Calculated properties

## hexagonal Ti3Ir3Si2Ge (P-6)
DFT-r2SCAN results
remark: doubtful: the cell and its end members may not have kept one structure
ΔE_mix vs. P-62m TiIrGe and P-62m TiIrSi: -14.05 meV per atom